{"formula": "aqueous [CuO(H2O)4]⁺", "case": "square pyramidal, triplet", "xc": "ωB97M-V/SMD//B3LYP-D4 with no outer waters", "ε_HOMO [eV]": -10.120, "ε_LUMO (orbital may be diffuse) [eV]": -0.915, "ΔG_solv (implicit solvent) [kJ/mol]": -357.7, "dipole moment in the center-of-mass frame [D]": 7.98}
{"formula": "gaseous WOCl4(NCMe)", "case": "name: (acetonitrile)tetrachlorooxotungsten", "xc": "r²SCAN-D4//ωB97X-D3(BJ)", "remark": "not checked against measurements", "vertical IP [eV]": 9.74, "adiabatic ionization energy (AIE) [eV]": 9.36, "EA_v [eV]": 2.49, "adiabatic electron affinity (anion is a weakly bound complex of fragments) [eV]": 3.12, "VDE of the anion (dissociated into weakly bound fragments) [eV]": 3.94}